Calculated properties

diffusion of Mn along the (10-12)[1-210] symmetric tilt GB in hcp Ru | RPBE (remark: the same calculation in r2SCAN missed its lab check; may depend on the cell's width) | migration energy of the Mn interstitial or interstitialcy along [10-1-1]: 2.24 eV